DFT results

DFT (r2SCAN) predicts that vanadium incorporated on the tantalum sublattice in TaNbWP3 [P3m1, No. 156] (1 in 4) has a DOS within ~0.4 eV of EF of 0.346 states/eV per atom.
DFT-PBE gives a neutral tungsten monovacancy (V(W)) in WN (tungsten mononitride) [P63mc, No. 186] (36-atom cell) a DOS within ~0.4 eV of EF of 0.592 states/eV per atom.